hexagonal RuNi2Cu (P-6m2), (11-20) slab, film thickness 6.4 Å / r2SCAN (remark: doubtful: it includes the strain energy of another functional's geometry) / surface energy: 2.5 J/m²
Y3PtAl3Ge2 (P-62m), (10-10) surface, 6.0 Å film / PBEsol / surface energy: 1.3 J/m²
Ga3AlN4 (Cm), (010) surface, 6.3 Å film / PBEsol / surface energy: 2.0 J/m²
cubic MnAl (Pm-3m), (1 1 0) slab, film thickness 10.3 Å / r²SCAN+rVV10 / surface energy: 1.7 J/m²
trigonal BaInGe (P3m1), (11-20) slab, film thickness 6.8 Å / HSE06 (remark: doubtful: it includes the strain energy of another functional's geometry) / surface energy: 0.6 J/m²
tetragonal ScCoFeGe2 (I-4m2), (1 0 0) slab, film thickness 7.7 Å / r2SCAN (remark: doubtful) / surface energy: 1.5 J/m²
trigonal Li2SrSe2 (P-3m1), (11-20) slab, film thickness 6.4 Å / HSE06 / surface energy: 0.6 J/m²
orthorhombic MnSbSe2Br (Pnma), (0 1 0) slab, film thickness 7.9 Å / HSE06 (remark: not the ground state) / surface energy: 0.3 J/m²